According to revPBE+D3(BJ), AlBNSb (R3m) (remark: doubtful: it includes the strain energy of another functional's geometry) has a ΔHf of -0.2 eV/atom.

According to PBE+U, BiMn2SbO6 (R3) (+2.25% biaxial strain in the (0001) plane) has a net magnetic moment μ of 0.8 μ_B/atom.

At the HSE06@PBE level, PbGeSSe (No. 31) shows a calculated VBM–CBM gap of 0.9 eV.

At the PET-OMAD-S (machine-learned potential) level, Pt3PdGeSi3 (Pm) shows a cell volume per atom of 15 Å3/atom.

At the PBE+D3(BJ) level, Se3As2S11 (No. 2) ([001] axis strained uniaxially by -1.6%) shows a calculated VBM–CBM gap of 0.8 eV.

At the WC level, LuLaO3 (No. 156) shows a calculated minimum direct band gap of 4.254 eV. In experiments on LuLaO3 (perovskite, Pnma), the optical gap is 5.6 eV.

According to DFT (PBEsol), Ge2Si3C5 (No. 156) ((0001)-plane biaxial strain: -1.5%) has a cell volume per atom of 11 Å3/atom.

According to DFT (PBE), CoCaGe2 (No. 71) has a cell volume per atom of 18 Å3/atom.